Computed values

AgSn₂AsBr₂ (P-6m2, no. 187); GGA-PBEsol (remark: without LO-TO splitting); highest zone-center phonon 162 cm⁻¹
Na₅FBr₄ (I4/mmm, no. 139); SevenNet-0 (machine-learned potential) (remark: without LO-TO splitting); highest zone-center phonon 209 cm⁻¹
ZrNbO₄ (P2₁, no. 4); LDA (remark: without LO-TO splitting); highest zone-center phonon 727 cm⁻¹
HfPd2 (I4/mmm), +2.4% biaxial strain in the (001) plane; PET-OMAD-S (machine-learned potential) (remark: without LO-TO splitting); highest zone-center phonon 191 cm⁻¹